* BiTl$_{2}$YS$_{4}$ (space group P2/m), $\mathrm{Zr_{Bi}}$, on 1 of 4 sublattice sites: r2SCAN+rVV10+SOC ΔE$_{sub}$ -3.72 eV
* Sn$_{4}$TiS$_{2}$Se$_{8}$ (space group P3m1), $\mathrm{P_{S}}$ (site 2 of 2), on 1 of 6 sublattice sites: LDA (remark: doubtful: it includes the strain energy of another functional's geometry) ΔE$_{sub}$ 1.68 eV
* BiO$_{2}$ (space group Pnna), $\mathrm{As_{Bi}}$ (site 1 of 2), on 1 of 16 sublattice sites: PBEsol ΔE$_{sub}$ 0.62 eV
* NbAs2 (space group C2/m), Zr substituting for Nb, 1 in 16: optB88-vdW (remark: doubtful: it includes the strain energy of another functional's geometry) ΔE$_{sub}$ -0.61 eV